Crystal  Space group  System  Functional  Remark  Result
Ca2Mg3Ag  P63/mmc  Pb substituting for Ag, 1 in 6  HSE06  -  substitution energy -0.63 eV
GaIn₇P₆Sb₂  Cm  neutral V_P (site 4 of 4), 32 atoms per supercell, pure elements as reference  HSE06  doubtful: it includes the strain energy of another functional's geometry  formation energy 2.83 eV
CuPt₃Sc₃Ge₂  P6̄2m  (101̄0) facet, 17.0-Å-thick slab  PBEsol  -  density of states within about 0.2 eV of the Fermi level 0.580 states/eV per atom
In₂ScYN₄  C2/m  -  PET-OMAD-S (machine-learned potential)  -  bulk modulus 173 GPa